Calculated properties

According to PBE+D3(BJ), Au$_{2}$O$_{5}$Zn$_{2}$ (No. 164) (cell parameters taken from Cd$_{2}$Au$_{2}$O$_{5}$) has a mean distance to the nearest neighbour of 2.193 Å and a mean distance from the Zn site to its 6 nearest neighbours of 2.265 Å.
According to r²SCAN, ordered Zn$_{0.25}$Cd$_{0.75}$O (No. 215) (uniaxially strained by +2.25% along [001], zero transverse strain) has a mean distance to the nearest neighbour of 2.084 Å, a shortest distance from Cd to its first shell of neighbours of 2.219 Å and a longest distance from Cd to its first shell of neighbours of 2.221 Å.
At the PBEsol level, calcium monoselenide (CaSe) (No. 225) (cell parameters taken from PbSe) shows a mean distance to the nearest neighbour of 3.051 Å and a mean distance from the Ca site to its 6 nearest neighbours of 3.051 Å.
At the LDA level, orthorhombic In₂GaAlSb₄ (Pmm2, #25) (+2% axial strain along [010] at fixed cross-section) shows a mean distance to the nearest neighbour of 2.701 Å, a shortest distance from Sb to its first shell of neighbours of 2.664 Å and a longest distance from Sb to its first shell of neighbours of 2.801 Å.
According to PBE, O$_{6}$PbSrTiZr (No. 25) (uniaxially strained by +3% along [001], zero transverse strain) has a mean distance to the nearest neighbour of 2.062 Å, a shortest distance from Zr to its first shell of neighbours of 1.993 Å and a longest distance from Zr to its first shell of neighbours of 2.423 Å.
According to r²SCAN+D3(BJ), ordered WS$_{0.75}$Se$_{1.25}$ (No. 156) (uniaxially strained by +2.25% along [0001], zero transverse strain) has a mean distance to the nearest neighbour of 2.481 Å, a shortest distance from W to its first shell of neighbours of 2.417 Å and a longest distance from W to its first shell of neighbours of 2.529 Å.
According to r²SCAN, B$_{4}$Rh$_{5}$ (No. 194) (uniaxially strained by -1.5% along [11-20], zero transverse strain) has a mean distance to the nearest neighbour of 2.109 Å, a shortest distance from Rh to its first shell of neighbours of 2.057 Å and a longest distance from Rh to its first shell of neighbours of 2.295 Å.
According to PBE, Li2NbPO6 (R3) (on the lattice of Li2NbAsO6) has a mean distance to the nearest neighbour of 1.846 Å and a mean distance from the P site to its 6 nearest neighbours of 1.760 Å.
According to PBE, MoVP2 (Imm2) (on the lattice of NbVP2) has a mean distance to the nearest neighbour of 2.468 Å and a mean distance from the Mo site to its 6 nearest neighbours of 2.500 Å.
According to PBEsol, As$_{2}$BGa (No. 160) (cell parameters taken from GaBP$_{2}$) has a mean distance to the nearest neighbour of 2.084 Å and a mean distance from the As site to its first shell of neighbours of 2.122 Å.
At the PBEsol level, BeLa$_{3}$PS$_{4}$ (No. 215) (ε$_{biax}$ = +2% in the (001) plane, all other strains zero) shows a mean distance to the nearest neighbour of 2.477 Å, a shortest distance from S to its first shell of neighbours of 2.113 Å and a longest distance from S to its first shell of neighbours of 2.113 Å.
At the LDA level, rock-salt AgCl (Fm-3m) (+2% biaxial strain in the (001) plane, other dimensions held) shows a mean distance to the nearest neighbour of 2.679 Å, a shortest distance from Ag to its first shell of neighbours of 2.679 Å and a longest distance from Ag to its first shell of neighbours of 2.733 Å.